orthorhombic strontium tin sulfide Sr2SnS4 (No. 40), neutral vacancy on the Sr sublattice (VSr) (8-fold site), 28-atom supercell by HSE03 -> calculated max. energy gap near EF 3.200 eV, calculated energy separation between the highest filled and lowest empty states 0.000 eV